Computed values

crystal  space group  theory  electron effective mass m<sub>n</sub>* (density of states) [mₑ]  effective density of states in the conduction band at room temperature [cm^-3]  CB1–CB2 separation [eV]  m<sub>h</sub> [mₑ]  effective hole mass for density of states calculations [mₑ]  effective valence band density of states (300 K) [cm^-3]
As<sub>5</sub>Ba<sub>8</sub>Br  I-4  r2SCAN+rVV10  0.73  1.6e+19  0.03  1.0  1.4  4e+19